Within PBEsol+DMFT, Sn2Mn3S3Se2 in R3m is found to have a largest long-lived d-shell local moment in the paramagnetic state of 4.320 Bohr magnetons and a largest instantaneous d-shell magnetic moment of 4.383 Bohr magnetons.

Ba3RuO6 in C2/m was studied in PBEsol+DMFT, where its largest long-lived d-shell local moment in the paramagnetic state equals 1.488 Bohr magnetons and its largest instantaneous d-shell magnetic moment equals 2.126 Bohr magnetons.

Within PBEsol+DMFT, AgCuCl6 in R-3 is found to have a largest long-lived d-shell local moment in the paramagnetic state of 0.004 Bohr magnetons and a largest instantaneous d-shell magnetic moment of 0.294 Bohr magnetons.

Within PBEsol+DMFT, Sc3IrRhPb intermetallic in P4mm is found to have a largest long-lived d-shell local moment in the paramagnetic state of 0.049 Bohr magnetons, a largest instantaneous d-shell magnetic moment of 1.182 Bohr magnetons and a quasiparticle mass renormalisation of 1.016.

Within PBEsol+DMFT, Fe9Co2Pd intermetallic in P4/mmm is found to have a largest long-lived d-shell local moment in the paramagnetic state of 2.338 Bohr magnetons and a largest instantaneous d-shell magnetic moment of 2.640 Bohr magnetons.

the vanadium titanium oxide V2Ti2O7 in C2/m was studied in PBEsol+DMFT, where its largest long-lived d-shell local moment in the paramagnetic state equals 1.946 Bohr magnetons and its largest instantaneous d-shell magnetic moment equals 2.151 Bohr magnetons.

CsCl-type cobalt monosilicide in Pm-3m was studied in PBEsol+DMFT, where its largest long-lived d-shell local moment in the paramagnetic state equals 0.259 Bohr magnetons, its largest instantaneous d-shell magnetic moment equals 1.310 Bohr magnetons and its quasiparticle mass renormalisation equals 1.448.

RhNiSi3Ge in Pm was studied in PBEsol+DMFT, where its largest long-lived d-shell local moment in the paramagnetic state equals 0.016 Bohr magnetons, its largest instantaneous d-shell magnetic moment equals 1.125 Bohr magnetons and its quasiparticle mass renormalisation equals 1.037.

CuPd4Se in C2/m was studied in PBEsol+DMFT, where its largest long-lived d-shell local moment in the paramagnetic state equals 0.031 Bohr magnetons, its largest instantaneous d-shell magnetic moment equals 0.686 Bohr magnetons and its quasiparticle mass renormalisation equals 1.054.

PrMnTiSn2 intermetallic in I-4m2 was studied in PBEsol+DMFT, where its largest long-lived d-shell local moment in the paramagnetic state equals 2.854 Bohr magnetons and its largest instantaneous d-shell magnetic moment equals 3.225 Bohr magnetons.

Within PBEsol+DMFT, Ti2FeCo2 in Immm (+2% uniaxial strain along [001], other dimensions held) is found to have a largest long-lived d-shell local moment in the paramagnetic state of 1.122 Bohr magnetons, a largest instantaneous d-shell magnetic moment of 2.040 Bohr magnetons and a quasiparticle mass renormalisation of 1.951.

TaVIr2 intermetallic in I4/mmm was studied in PBEsol+DMFT, where its largest long-lived d-shell local moment in the paramagnetic state equals 0.571 Bohr magnetons, its largest instantaneous d-shell magnetic moment equals 1.946 Bohr magnetons and its quasiparticle mass renormalisation equals 1.328.

CrNi7 in P4/mmm was studied in PBEsol+DMFT, where its largest long-lived d-shell local moment in the paramagnetic state equals 1.204 Bohr magnetons, its largest instantaneous d-shell magnetic moment equals 2.409 Bohr magnetons and its quasiparticle mass renormalisation equals 1.933.

Within PBEsol+DMFT, FeCo3Ni3 intermetallic in Cm is found to have a largest long-lived d-shell local moment in the paramagnetic state of 1.991 Bohr magnetons and a largest instantaneous d-shell magnetic moment of 2.470 Bohr magnetons.

Within PBEsol+DMFT, Co2Pt2PdMn2Ni in C2/m is found to have a largest long-lived d-shell local moment in the paramagnetic state of 3.822 Bohr magnetons and a largest instantaneous d-shell magnetic moment of 3.938 Bohr magnetons.

YCrFeCoC in Pmmm (-3% (001) biaxial strain) was studied in PBEsol+DMFT, where its largest long-lived d-shell local moment in the paramagnetic state equals 1.338 Bohr magnetons, its largest instantaneous d-shell magnetic moment equals 2.300 Bohr magnetons and its quasiparticle mass renormalisation equals 2.276.

Within PBEsol+DMFT, VW3 intermetallic in Immm (-2.4% (010) biaxial strain) is found to have a largest long-lived d-shell local moment in the paramagnetic state of 0.075 Bohr magnetons, a largest instantaneous d-shell magnetic moment of 1.775 Bohr magnetons and a quasiparticle mass renormalisation of 1.066.

Ti2MnPt2CoAl2 in C222 (P-4m2 order) was studied in PBEsol+DMFT, where its largest long-lived d-shell local moment in the paramagnetic state equals 0.740 Bohr magnetons, its largest instantaneous d-shell magnetic moment equals 1.811 Bohr magnetons and its quasiparticle mass renormalisation equals 1.804.

Within PBEsol+DMFT, the nickel antimonide Ni3Sb4 in C2/m (under 7.5 GPa) is found to have a largest long-lived d-shell local moment in the paramagnetic state of 0.043 Bohr magnetons, a largest instantaneous d-shell magnetic moment of 0.951 Bohr magnetons and a quasiparticle mass renormalisation of 1.151.

MoCo4Pt intermetallic in F-43m was studied in PBEsol+DMFT, where its largest long-lived d-shell local moment in the paramagnetic state equals 0.483 Bohr magnetons, its largest instantaneous d-shell magnetic moment equals 1.796 Bohr magnetons and its quasiparticle mass renormalisation equals 1.667.

Within PBEsol+DMFT, RuBi2 intermetallic in Fm-3m is found to have a largest long-lived d-shell local moment in the paramagnetic state of 0.103 Bohr magnetons, a largest instantaneous d-shell magnetic moment of 1.433 Bohr magnetons and a quasiparticle mass renormalisation of 1.118.

CoNi5 intermetallic in Amm2 was studied in PBEsol+DMFT, where its largest long-lived d-shell local moment in the paramagnetic state equals 1.163 Bohr magnetons, its largest instantaneous d-shell magnetic moment equals 1.714 Bohr magnetons and its quasiparticle mass renormalisation equals 2.377.

Fe3GaCd2 intermetallic in P4/mmm (same cell size and shape as Fe3GaAl2) was studied in PBEsol+DMFT, where its largest long-lived d-shell local moment in the paramagnetic state equals 1.501 Bohr magnetons, its largest instantaneous d-shell magnetic moment equals 2.080 Bohr magnetons and its quasiparticle mass renormalisation equals 2.749.

Within PBEsol+DMFT, the titanium vanadium chromium nitride TiVCr2N4 in Pmm2 (under 1.5 GPa) is found to have a largest long-lived d-shell local moment in the paramagnetic state of 2.330 Bohr magnetons and a largest instantaneous d-shell magnetic moment of 2.702 Bohr magnetons.